Computed values

With HSE12s, we obtain for RbKCu2O2 (Amm2) a calculated band gap of 2.67 eV. With HSE06+D3(BJ), we obtain for trigonal VTaCSe2 (#156) (biaxially strained by +1.5% in the (11-20) plane, cell otherwise fixed) a calculated band gap of 0.00 eV. Calculations on B1 lead sulphide (+1% [110] uniaxial strain, lateral dimensions fixed) with DFT-LDA (remark: doubtful: the gap is so narrow that the bands may be crossed or inverted) yield a calculated band gap of 0.04 eV. Experimentally, unstrained PbS (cubic, Fm-3m) has a band gap of 0.41 eV (298 K). With DD-r²SCANH, we obtain for orthorhombic ordered Ba0.5Sr0.5PtO3 (#38) a calculated band gap of 2.51 eV. With DFT-LDA, we obtain for Ni4AlGe3 (Im-3m) a density of states within about 0.2 eV of the Fermi level of 0.433 states/eV per atom. Calculations on tetragonal Mo4Al (#87) with HISS yield a density of states within about 0.2 eV of the Fermi level of 0.414 states/eV per atom. Calculations on hexagonal N (nitrogen) (#194) (under an applied pressure of 0.5 GPa) with HSE06+BSE yield a binding energy of the lowest direct exciton of 5.782 eV, an energy of the lowest bright exciton of 7.380 eV and a refractive index at 589 nm with excitons of 1.415. Experiment gives N2 (solid) at ambient pressure a refractive index of 1.22 (4 K). With r²SCAN, we obtain for orthorhombic MgLaScCd (#44) a volume of 26.7 Å³/atom. Calculations on β-HfNBr (R-3m) with GLLB-SC yield a calculated band gap of 3.30 eV. Calculations on monoclinic Y2ScPt6Pd3 (#12) ((010) biaxial strain, ε = -1.5%) with HSE yield a volume of 16.4 Å³/atom. Calculations on tetragonal Cd2SnS4 (#121) with GGA-PBEsol yield an electron effective mass of 0.21 m_e. Calculations on VRuPtAu (Pmmm) with OFR2 (remark: doubtful) yield a density of states within about 0.2 eV of the Fermi level of 0.874 states/eV per atom, a mean Fermi velocity of 3.072 10⁵ m/s, a spin polarisation near the Fermi level of 43.91 % and a largest spin moment on one atom of 1.084 μB. Calculations on hexagonal GdIr (#194) with r²SCAN yield a volume of 23.2 Å³/atom. Calculations on orthorhombic V2Co3Ni (#65) with r²SCAN yield a density of states within about 0.2 eV of the Fermi level of 1.129 states/eV per atom. With PET-OMat-S (machine-learned potential), we obtain for monoclinic MnGaP2O8 (#5) a lowest optical phonon at the zone centre (negative if imaginary) of 75.83 cm⁻¹. Calculations on TiIrRhIn (I-4m2) with SCAN yield a density of states within about 0.2 eV of the Fermi level of 0.277 states/eV per atom and a mean Fermi velocity of 6.693 10⁵ m/s. Calculations on trigonal TiCrSe2 (#162) with PBEsol+DMFT yield a largest lasting moment of a d shell in the paramagnet of 3.777 μB and a largest instantaneous moment of a d shell of 3.963 μB. With GGA-PBEsol, we obtain for hexagonal SrAl2P2 (#194) a lowest optical phonon at the zone centre (negative if imaginary) of 52.20 cm⁻¹. With optB88-vdW, we obtain for ScCdPd4 (F-43m) a density of states within about 0.2 eV of the Fermi level of 0.408 states/eV per atom. With optB86b-vdW, we obtain for tetragonal Co2Pt2IrAl (#99) a magnetic moment of 0.61 μB/atom. With r²SCAN, we obtain for triclinic CaMg3Ta2N6 (#1) (constrained to the CaMg3As2N6 lattice) a static dielectric constant of 8.9. With evGW@r²SCAN, we obtain for tetragonal BeZn2CdSe4 (#111) (constrained to the BeZn2CdS4 lattice) a calculated band gap of 3.61 eV. With PET-MAD-S 1.6 (machine-learned potential), we obtain for rhombohedral BaPdLiIn (#160) a formation energy of -0.52 eV/atom. With GGA-PBEsol, we obtain for VCuAl2 (P4/mmm) a volume of 13.3 Å³/atom. With revTPSS, we obtain for orthorhombic AlNbO4 (aluminium niobate) (#18) (remark: doubtful: it includes the strain energy of another functional's geometry) a formation energy of -2.76 eV/atom. Calculations on monoclinic Y2C3N6 (#12) with HLE17 yield a calculated smallest direct gap of 3.284 eV. Calculations on rhombohedral Sn3NO4F3 (#146) (under an applied pressure of 5 GPa) with rev-vdW-DF2 yield a calculated smallest direct gap of 1.481 eV. With PBEsol+SOC, we obtain for hexagonal CeTeH (#194) a density of states within about 0.2 eV of the Fermi level of 2.380 states/eV per atom, a largest spin moment on one atom of 0.851 μB and a largest orbital moment on one atom, in size of 0.861 μB. Calculations on tetragonal LaRu2SiAs (#107) (biaxially strained by +1% in the (001) plane, cell otherwise fixed) with HSE (remark: without LO-TO splitting) yield a highest zone-center phonon of 364 cm-1. Calculations on cubic Li2PtH6 (lithium hexahydridoplatinate(IV)) (#225) with GGA-PBEsol yield a lowest optical phonon at the zone centre (negative if imaginary) of 195.8 cm⁻¹, a mean electronic relative permittivity of 4.441, a long-wavelength refractive index (mean over directions) of 2.107 and a birefringence (extraordinary less ordinary index) of 0.000. Calculations on orthorhombic ordered KNa0.5Li0.5Te0.25Se0.75 (#42) with HSE (remark: doubtful: it includes the strain energy of another functional's geometry) yield an energy of mixing from K2NaLiTe2 and K2NaLiSe2 in the P-4m2 structure of 9.036 meV/atom. With r²SCAN+rVV10+SOC, we obtain for HfSTe (P-3m1) a calculated band gap of 0.00 eV.